amorphous InGaZnO_x (In/Ga/Zn molar ratio 2/1/3), Zn atom (bonded to 4 O; 2.58 Å from the defect) at interstitial H (charge -1; as a hydroxyl; nearest metals Zn at 2.5 Å, Zn at 2.6 Å, Zn at 2.6 Å, Ga at 2.7 Å and In at 2.7 Å); r2SCAN (remark: such values missed their lab check; a learned potential made the glass; it may ionize in a larger cell; metals trap two of the electrons, and in HSE06 such forms are almost never as stable as charge +1); C_Q(⁶⁷Zn) 26.3 MHz; asymmetry parameter of the nuclear quadrupole interaction 0.50
amorphous In-Zn oxide (In:Zn = 1:2), Zn atom (bonded to 4 O at 1.97 to 2.11 Å), defect-free, quenched sample 5; LAK on r2SCAN geometries (remark: such values missed their lab check; a learned potential made the glass); C_Q(⁶⁷Zn) 16.5 MHz
amorphous Ga-Zn oxide (Ga:Zn = 2:1), Zn atom (bonded to 4 O; 3.46 Å from the defect) at interstitial H (charge -1; as H on metal; nearest metals Ga at 1.6 Å, Zn at 2.1 Å, Zn at 2.8 Å, Ga at 2.9 Å and Zn at 3.5 Å); HSE06 on r2SCAN geometries (remark: such values missed their lab check; a learned potential made the glass; usually not the lowest form at this charge; includes a lasting rearrangement of the glass); C_Q(⁶⁷Zn) -25.3 MHz
amorphous InZnO_x (In/Zn = 1/5), Zn atom (bonded to 3 O; 2.57 Å from the defect) at interstitial H (charge -1; as a hydroxyl; nearest metals Zn at 2.5 Å, Zn at 2.5 Å, Zn at 2.5 Å, Zn at 2.6 Å and Zn at 3.1 Å); HSE06 on r2SCAN geometries (remark: such values missed their lab check; a learned potential made the glass; it may ionize in a larger cell; metals trap two of the electrons, and in HSE06 such forms are almost never as stable as charge +1); C_Q(⁶⁷Zn) 11.7 MHz
amorphous InGaZnO_x (In/Ga/Zn molar ratio 1/1/4), Zn atom (bonded to 4 O; 3.78 Å from the defect) at an O vacancy holding two H (charge 0; as two H on metals; the missing O was bonded to 1 In, 1 Ga and 2 Zn; nearest metals Ga at 1.8 Å, Zn at 2.1 Å, In at 2.4 Å, Zn at 2.6 Å and Ga at 3.3 Å); HSE06 on r2SCAN geometries (remark: such values missed their lab check; a learned potential made the glass); C_Q(⁶⁷Zn) 16.1 MHz
amorphous InGaZnO4 of low density (5.53 g/cm³), Zn atom (bonded to 2 O; to 3 O without the defect; 1.39 Å from the defect) at an O vacancy with one H 3.2 Å away (charge -1; as H on metal; the missing O was bonded to 3 In and 1 Ga; the metals nearest to the vacant site are Zn at 1.4 Å, In at 1.8 Å, In at 2.3 Å, Ga at 3.0 Å and Ga at 3.5 Å); HSE06 on r2SCAN geometries (remark: such values missed their lab check; a learned potential made the glass; metals trap two of the electrons, and in HSE06 such forms are almost never as stable as charge +1; includes a lasting rearrangement of the glass); C_Q(⁶⁷Zn) 31.0 MHz
amorphous InGaZnO_x (In/Ga/Zn molar ratio 1/3/6), Zn atom (bonded to 4 O; 1.98 Å from the defect) at an O vacancy (charge +2; the missing O was bonded to 1 In and 3 Zn; nearest metals Zn at 2.0 Å, Zn at 2.0 Å, In at 2.4 Å, Zn at 2.5 Å and Zn at 2.9 Å); r2SCAN (remark: such values missed their lab check; a learned potential made the glass); C_Q(⁶⁷Zn) 26.3 MHz; asymmetry parameter of the nuclear quadrupole interaction 0.21
amorphous Ga-Zn oxide (Ga:Zn = 5:1), Zn atom (bonded to 4 O; to 3 O without the defect; 2.44 Å from the defect) at an O vacancy holding two H (charge +2; as one H on metal and a hydroxyl; the missing O was bonded to 3 Ga; nearest metals Ga at 1.8 Å, Ga at 1.8 Å, Ga at 2.5 Å, Ga at 3.3 Å and Ga at 3.4 Å); r2SCAN (remark: such values missed their lab check; a learned potential made the glass); C_Q(⁶⁷Zn) 30.4 MHz; asymmetry parameter of the nuclear quadrupole interaction 0.85
amorphous In-Zn oxide (In:Zn = 2:1), Zn atom (bonded to 4 O; 3.36 Å from the defect) at an O vacancy (charge +2; the missing O was bonded to 2 In and 1 Zn; nearest metals In at 2.1 Å, Zn at 2.4 Å, In at 3.0 Å, Zn at 3.0 Å and In at 3.2 Å); LAK on r2SCAN geometries (remark: such values missed their lab check; a learned potential made the glass; includes a lasting rearrangement of the glass); C_Q(⁶⁷Zn) -30.9 MHz
amorphous GaZnO_x (Ga/Zn = 1/1), Zn atom (bonded to 4 O; 3.65 Å from the defect) at interstitial H (charge -1; as a hydroxyl; nearest metals Ga at 2.5 Å, Ga at 2.6 Å, Zn at 2.6 Å, Zn at 2.9 Å and Zn at 3.4 Å); r2SCAN (remark: such values missed their lab check; a learned potential made the glass; metals trap two of the electrons; includes a lasting rearrangement of the glass); C_Q(⁶⁷Zn) -22.7 MHz; asymmetry parameter of the nuclear quadrupole interaction 0.87
amorphous GaZnO_x (Ga/Zn = 1/2), Zn atom (bonded to 3 O; to 4 O without the defect; 1.74 Å from the defect) at an O vacancy (charge 0; the missing O was bonded to 1 Ga and 2 Zn; nearest metals Zn at 1.3 Å, Ga at 1.6 Å, Zn at 1.7 Å, Zn at 3.4 Å and Ga at 3.5 Å); LAK on r2SCAN geometries (remark: such values missed their lab check; a learned potential made the glass); C_Q(⁶⁷Zn) -9.4 MHz
amorphous In-Ga-Zn oxide (In:Ga:Zn = 3:1:1), Zn atom (bonded to 4 O; 3.57 Å from the defect) at an O vacancy (charge +2; the missing O was bonded to 3 In; nearest metals In at 2.2 Å, In at 2.5 Å, In at 3.1 Å, Ga at 3.5 Å and In at 3.5 Å); HSE06 on r2SCAN geometries (remark: such values missed their lab check; a learned potential made the glass); C_Q(⁶⁷Zn) 24.3 MHz